Calculated properties

[r2SCAN meta-GGA] Sb2AsI9Br6Cl18 (#2): electronic permittivity by r2SCAN = 4.96